DFT results

transition-state theory on r²SCAN+rVV10 predicts that the etch step (*Ge)2(*GeH)SiF + HF(g) → (*Ge)2SiF2 + *GeH2 (HF breaking the Si-Ge dimer bond; Ge in place of three of the site's Si neighbours) on silicon (100)-(2×1) with a single hydrogen on each dimer atom (1.18 nm² cell) (remark: this method missed its lab check on barriers) has a log10 r (r in s⁻¹ per free site) from the gas phase at 1 Torr, 25 °C of -13.3, a log10 r (r in s⁻¹ per free site) from the gas phase at 1 Torr, 250 °C of -6.2, a log10 r (r in s⁻¹ per free site) from the gas phase at 1 Torr, 600 °C of -2.4, a lg(k/s⁻¹) at 25 °C, reactant already adsorbed of -8.6, a lg(k/s⁻¹) at 250 °C, reactant already adsorbed of 0.3 and a lg(k/s⁻¹) at 600 °C, reactant already adsorbed of 5.1.
transition-state theory on ωB97M-V//r²SCAN+rVV10 gives the reaction O-Hf(C5H5)(NMe2)2* + H2O2 → O-Hf(C5H5)(NMe2)(OOH)* + HNMe2 (co-reactant's ligand exchange; following O-H* + HfCp(NMe2)3 → O-Hf(C5H5)(NMe2)2* + HNMe2; the grafted Hf is bonded to one O of the surface) on α-cristobalite SiO2(101) with 4.9 single silanols per nm² (1.63 nm² cell) (remark: r2SCAN+rVV10 missed its lab check on barriers; a barrierless path may exist) a log10 r (r in s⁻¹ per free site), from the gas phase at 1 Torr and 200 °C of 4.3, a log10 r (r in s⁻¹ per free site), from the gas phase at 1 Torr and 300 °C of 3.6, a log10 r (r in s⁻¹ per free site), from the gas phase at 1 Torr and 400 °C of 3.1, a common logarithm of the rate constant in s⁻¹ for the adsorbed reactant to cross the barrier at 100 °C of 8.8, a common logarithm of the rate constant in s⁻¹ for the adsorbed reactant to cross the barrier at 200 °C of 9.5 and a common logarithm of the rate constant in s⁻¹ for the adsorbed reactant to cross the barrier at 300 °C of 9.9.